Crystal & Case & Theory & Remark & Result \\
\hline
5-layer stack of WS2 in AbA CaC BcB CbC BcB stacking & sites lettered from the bottom, anions in capitals & optB86b-vdW & not checked against measurements & lattice constant (fixed at the lone layer's) 3.168 Å; interlayer binding energy (per interface) 25.25 meV/Å²; electrostatic potential step (vacuum above minus below) 115.2 mV; out-of-plane 2D polarization (positive upward) 1.020 pC/m \\
5-layer stack of BN in Ab Bc Cb Ba Ab stacking & sites lettered from the bottom, anions in capitals & LDA & not checked against measurements & lattice constant (fixed at the lone layer's) 2.489 Å; electrostatic potential step (vacuum above minus below) 299.9 mV; out-of-plane 2D polarization (positive upward) 2.655 pC/m \\